| crystal | space group | case | theory | wire-grid polarizer extinction ratio at 248 nm [dB] | wire grid polarizer transmission (248 nm) [%] |
|---|---|---|---|---|---|
| TiNbO2 | R-3m, no. 166 | - | Meep, on r2SCAN | 26.1 | 46 |
| Li2BeSnTe4 | I-4, no. 82 | - | Meep, on r2SCAN+rVV10 with the gap of HSE06 | 65.1 | 41 |
| KPbInMoO6 | R3, no. 146 | - | Meep, on r2SCAN with the gap of HSE06 | 31.9 | 44 |
| ScHfTa2Nb2O3N7 | Cm | - | Meep, on r2SCAN with the gap of HSE06 | 46.0 | 39 |
| Au5Sn6 | C2/m, no. 12 | - | Meep, on r2SCAN | 13.3 | 41 |
| Cu3GaTe2I2 | P-4m2, no. 115 | - | Meep, on r2SCAN with the gap of HSE06 | 49.5 | 40 |
| Li2LuCu2Te4 | R-3m, no. 166 | gap: HSE06, wavelength: 248, period: 100, width: 30, height: 200 | Meep, on r2SCAN+D4 | 63.5 | 30 |
| La3Bi3O11 | Pn-3, no. 201 | - | Meep, on r2SCAN | 11.2 | 67 |
| PtS | P42/mmc | - | Meep, on r2SCAN with the gap of HSE06 | 35.4 | 44 |
| Zr10Al9C16 | P63/mmc, no. 194 | gap: HSE06, wavelength: 248, period: 100, width: 30, height: 150 | Meep, on PBEsol | 45.7 | 39 |
| Li16Hf8WMo7O48 | P1 | - | Meep, on r2SCAN+U with the gap of HSE06 | 8.3 | 74 |
| CaV2O6 | Pbcn, no. 60 | - | Meep, on r2SCAN+U with the gap of HSE06 | 44.2 | 40 |
| Li8InGa7Te16 | P-4, no. 81 | gap: HSE06, wavelength: 248, period: 100, width: 28, height: 150 | Meep, on r2SCAN+rVV10 with the gap of HSE06 | 54.4 | 47 |
| Bi3Ti3O11 | Pn-3, no. 201 | gap: HSE06, wavelength: 248, period: 100, width: 30, height: 150 | Meep, on PBEsol | 46.5 | 42 |
| SrCa2PbTe4 | P4/mmm, no. 123 | - | Meep, on r2SCAN+rVV10 with the gap of HSE06 | 36.9 | 43 |
| LiAgMgGeTe4 | I-4, no. 82 | gap: G0W0, wavelength: 248, period: 100, width: 30, height: 150 | Meep, on r2SCAN with the gap of G₀W₀@r2SCAN | 49.9 | 41 |
| LaAgSe2 | P21/c, no. 14 | - | Meep, on r2SCAN with the gap of HSE06 | 41.7 | 43 |
| Ta2Nb2C3S2 | P-3m1, no. 164 | - | Meep, on r2SCAN+D4 | 43.3 | 41 |
| KSrPb2Hf2TiTaS12 | Pm, no. 6 | - | Meep, on r2SCAN with the gap of HSE06 | 52.1 | 42 |
| MgAl2Te4 | I-4 | - | Meep, on r2SCAN+rVV10 with the gap of HSE06 | 45.1 | 33 |
| AuSiP | R3m | gap: G0W0, wavelength: 248, period: 100, width: 30, height: 150 | Meep, on r2SCAN with the gap of G₀W₀@r2SCAN | 40.1 | 40 |
| LiCuMgGeTe4 | I-4, no. 82 | - | Meep, on r2SCAN with the gap of HSE06 | 45.0 | 42 |
| Zr3Al3C5 | P63/mmc, no. 194 | - | Meep, on r2SCAN | 52.0 | 41 |
| half-Heusler ScPdSb | - | gap: HSE06, wavelength: 248, period: 100, width: 30, height: 150 | Meep, on r2SCAN with the gap of HSE06 | 30.4 | 45 |
| WMoO6 | P21/c, no. 14 | - | Meep, on r2SCAN+U with the gap of HSE06 | 44.4 | 39 |
| CdBi2 | Pnnm | - | Meep, on r2SCAN+rVV10 | 19.7 | 49 |
| Mn5Ti3Ge2O20 | P2/m, no. 10 | gap: own, wavelength: 248, period: 100, width: 30, height: 150 | Meep, on r2SCAN+U | 28.0 | 44 |
| BaCa2PN | P63/mmc, no. 194 | gap: G0W0, wavelength: 248, period: 100, width: 30, height: 150 | Meep, on r2SCAN with the gap of G₀W₀@r2SCAN | 38.9 | 42 |
| Mg8Ru5Os3B32 | Pm, no. 6 | - | Meep, on r2SCAN | 38.8 | 42 |
| TiSn6O8 | F-43m | - | Meep, on r2SCAN with the gap of HSE06 | 24.5 | 49 |
| Sc2TiCN2 | I4/mmm | - | Meep, on r2SCAN | 39.4 | 43 |
| Bi2Ti2O7 | Ima2, no. 46 | - | Meep, on r2SCAN with the gap of HSE06 | 38.4 | 35 |